DFT results

Formula  Case  Functional  Remark  Height of the crossing point above the initial-state minimum in the configuration coordinate diagram, electron capture at q = +1 [eV]
monoclinic hafnium dioxide  nitrogen interstitial defect, net magnetization 0 μB (q = +1), 1 μB (q = 0), metastable geometry for q = 0  DFT-r2SCAN  one vibration describes it poorly; from an extrapolated curve; such barriers missed their lab check, and real ones can be far lower  0.06